Calculated properties

DFT-r2SCAN predicts that Al₃RuCa₂ (P6₃/mmc) has a V/N of 19.8 Å³ per atom.
DFT-r2SCAN predicts that Sr₇GeN₆ (Pbcn) has a me* of 0.32 m₀.
r2SCAN+rVV10 predicts that Y4SiI5 (C2/m) has an unscreened Drude plasma frequency ħω_p of 1.91 eV, a lowest unscreened intraband plasma energy over electric-field directions of 0.76 eV, a lowest volume plasmon energy Ep of 1.41 eV, a width of the transparent region above the plasmon frequency of 0.00 eV, a solar absorptance at zero transmittance of 69 % and a visible light transmission (VLT) through a 10 nm film of 55 %.
r2SCAN+U gives V₂O₄H (Pm) a me* of 1.70 m₀.
DFT-r2SCAN gives ThWO₇Te (P2₁/c) a principal EFG component Vzz at the Te site of -52.3 ×10²¹ V/m² and a quadrupole asymmetry parameter for tellurium of 0.21.
DFT-HSE06 gives RbNaPaBr6 (P-31c) a computed band-gap energy of 3.39 eV.
DFT-r2SCAN predicts that IrMg₂Ba (Cmcm) has a C11 of 81.9 GPa, a C12 of 25.3 GPa, a C13 of 39.2 GPa, a C22 of 59.1 GPa, a C23 of 19.5 GPa and a C33 of 68.6 GPa.
r2SCAN+rVV10 gives CuBrCl (Cm) a hole density-of-states effective mass of 6.6 m₀, a NV (300 K) of 4.3e+20 cm⁻³ and an energy offset ΔE to the next same-spin valence band of 0.11 eV.